4H-SiC, Pb at the Si position, 4H, hexagonal silicon site, neutral charge state | r2SCAN + T-matrix (remark: not checked against measurements) | lowest-lying phonon scattering resonance frequency, phase-shift derived, sharp or broad: 3.4 THz